[r2SCAN+rVV10] SiO2(101) (α-cristobalite, 4.9 single silanols/nm²), reaction O-AlCl2* + N2H4 → O-AlCl(NHNH2)* + HCl (co-reactant's ligand exchange; following O-H* + AlCl3 → O-AlCl2* + HCl; the grafted Al is bonded to one O and one OH of the surface), lateral cell size 1.63 nm² (remark: the saddle covers only part of the step): TS bond length of the new H-Cl bond = 1.66 Å, TS bond length of the new Al-N bond = 1.90 Å, TS bond length of the scissile N-H bond = 1.18 Å, TS bond length of the scissile Al-Cl bond = 3.39 Å
[r2SCAN+rVV10] otherwise clean InP(111)A with the 2×2 reconstruction, reaction AsH3(g) + Cl* → AsH2* + HCl(g) (exchange with a surface group; the molecule's H atom bonds to the surface group's Cl atom, and the rest of the molecule stays on the surface) at a surface In atom, H adsorbed on a neighbouring P atom, 1.80 nm² slab cell (remark: the saddle may be that of another motion): d(H–Cl) at the TS (bond formed) = 1.30 Å, d(As–H) at the TS (bond cleaved) = 2.64 Å, d(In–Cl) at the TS (bond cleaved) = 2.94 Å, lower bound on the magnitude of the imaginary frequency at the transition state = 62 cm-1
[r2SCAN+rVV10] otherwise clean GaSb(110) surface, reaction AsH2C(CH3)3(g) + Cl* → AsHC(CH3)3* + HCl(g) (exchange with a surface group; the molecule's H atom bonds to the surface group's Cl atom, and the rest of the molecule stays on the surface) at a surface Ga atom, H adsorbed on a neighbouring Sb atom, 1.58 nm² slab cell: d(H–Cl) at the TS (bond formed) = 1.31 Å, d(As–H) at the TS (bond cleaved) = 2.72 Å, d(Ga–Cl) at the TS (bond cleaved) = 2.77 Å, lower bound on the magnitude of the imaginary frequency at the transition state = 184 cm-1